* V_O–H complex near the m-HfO<sub>2</sub>(001)/a-SiO<sub>2</sub> interface, 0.5 Å into the monoclinic HfO2 from interface 2: HSE06 (remark: one site in one model; includes a wider rearrangement of the stack; not checked against measurements) binding energy (positive if bound) relative to interstitial H 3.2 Å into the amorphous SiO2 (Fermi level at mid-gap of monoclinic HfO2) -0.05 eV